Ir₃Nb (Pm3̄m) by r2SCAN meta-GGA → density of states within about 0.2 eV of the Fermi level 0.346 states/eV per atom, mean Fermi velocity 6.575 10⁵ m/s